PET-OMat-S (machine-learned potential) gives the neutral V_N defect (site 1 of 4) in Sc5InN6 (space group P2/m, #10) (24-atom cell, μi = μi(pure element)) an E_form of 2.3 eV.
DFT-PBEsol gives a neutral N vacancy (next to 4 In and 2 Sc) in Sc3In2N5 (space group C2/m) (30-atom cell, from the pure elements) (remark: doubtful: it includes the strain energy of another functional's geometry) an E_form of 2.4 eV.
PET-OMat-S (machine-learned potential) predicts that the neutral V_Hf defect (site 3 of 3) in Hf3Ti2Se6Te4 (space group P3m1, #156) (45-atom cell, μi = μi(pure element)) (remark: doubtful: it includes the strain energy of another functional's geometry) has an E_form of 4.0 eV.
DFT-PBE predicts that the neutral V_Ni defect in Y2Ru3Ni (space group R-3m, #166) (24-atom cell, μi = μi(pure element)) (remark: doubtful: it includes the strain energy of another functional's geometry) has an E_form of 2.0 eV.
PET-MAD-S 1.6 (machine-learned potential) predicts that the neutral V_Ti defect in Ta3TiC4 (space group Cmmm, #65) (32-atom cell, μi = μi(pure element)) has an E_form of 5.4 eV.
MACE-MPA-0 (machine-learned potential) predicts that the neutral V_Cs defect in CsOs2O6 (space group I4_1/amd, #141) (36-atom cell, μi = μi(pure element)) has an E_form of 3.1 eV.
rev-vdW-DF2 predicts that a neutral Sn vacancy (next to 3 S and 3 Se) in Sn3GeS4Se4 (space group P-3m1) (36-atom cell, from the pure elements) has an E_form of 2.0 eV.
DFT-PBEsol predicts that the neutral V_S defect (next to 1 Hf and 2 Ti) in a sheet of Hf2ZrTiS8 (36-atom cell, μi = μi(pure element)) has an E_form of 1.9 eV.
revPBE gives the neutral V_Mo defect (site 2 of 2) in molybdenum mononitride (space group P6_3/mmc, #194) (32-atom simulation cell, N-rich chemical potentials) (remark: doubtful: it includes the strain energy of another functional's geometry) an E_form of -1.1 eV.
DFT-r2SCAN gives the neutral V_Mo defect in molybdenum tetraboride (space group Immm, #71) (25-atom simulation cell, Mo-rich chemical potentials) (remark: doubtful: it includes the strain energy of another functional's geometry) an E_form of 4.8 eV.
DFT-r2SCAN gives the neutral Al_Sb defect in Al3As2Sb (space group I-4m2, #119) (30-atom cell, μi = μi(pure element)) an E_form of 2.7 eV.
DFT-r2SCAN predicts that a neutral Sc-on-Mg antisite in B2 MgSc (space group Pm-3m) (32-atom cell, Mg-rich) has an E_form of 0.6 eV.
MACE-MPA-0 (machine-learned potential) predicts that the neutral V_Ni defect in FeNiN (space group P4/mmm, #123) (24-atom cell, μi = μi(pure element)) has an E_form of 0.7 eV.
DFT-PBE gives the neutral Cu_i defect in ZnHfSb2 (space group R3m, #160) (28-atom cell, μi = μi(pure element)) an E_form of -1.1 eV.
DFT-r2SCAN gives the neutral V_S defect (site 2 of 4) in TaMo2ReS8 (space group Pmm2, #25) (24-atom cell, μi = μi(pure element)) (remark: doubtful: it includes the strain energy of another functional's geometry) an E_form of 3.1 eV.
MACE-MPA-0 (machine-learned potential) predicts that a neutral Pd-on-Pt antisite in Pt2Pd (space group P-3m1) (27-atom cell, Pd-rich) has an E_form of -0.1 eV.
DFT (LDA) predicts that the neutral V_Sb defect in GaAlPSb (space group Cm, #8) ((10-10) biaxial strain ε = -1.5% (indexed on the ordered crystal's axes), 36 atoms per cell, elemental reference states) (remark: doubtful: it includes the strain energy of another functional's geometry) has an E_form of 2.2 eV.
DFT (LDA) gives the neutral V_In defect in CdInAlO4 (space group R3m, #160) (28-atom cell, μi = μi(pure element)) (remark: doubtful: it includes the strain energy of another functional's geometry) an E_form of 8.9 eV.
DFT-PBEsol gives a neutral S vacancy (next to 1 Zr) in perovskite BaZrS3 (space group Pnma) (40-atom cell, from the pure elements) an E_form of 3.1 eV.
DFT-PBEsol predicts that the neutral V_Ti defect (site 1 of 4) in Ti2NbCN2 (space group Amm2, #38) (24-atom cell, μi = μi(pure element)) (remark: doubtful: it relaxed to a cell whose proportions differ from the given one's by over 8%) has an E_form of 4.7 eV.
MACE-MPA-0 (machine-learned potential) predicts that the neutral Mg_Pt defect in Li2Mg4PtNi (space group R-3m, #166) (32-atom cell, μi = μi(pure element)) has an E_form of 2.8 eV.
r²SCAN+D3(BJ) predicts that the neutral Na_Au defect in C15 Au2Na (24-atom simulation cell, Na-rich chemical potentials) (remark: doubtful: it includes the strain energy of another functional's geometry) has an E_form of -0.2 eV.
DFT-PBEsol gives the neutral V_Zn defect (next to 3 S and 1 Se) in Zn2SSe (space group P3m1, #156) (referenced to the elemental phases, 36 atoms per supercell, biaxial ε∥ = +3% in (0001)) an E_form of 3.6 eV.
r²SCAN+rVV10 predicts that the neutral Zr_i defect in ZrSSe (space group P6_3mc, #186) (24-atom cell, μi = μi(pure element)) (remark: doubtful: it includes the strain energy of another functional's geometry) has an E_form of -3.9 eV.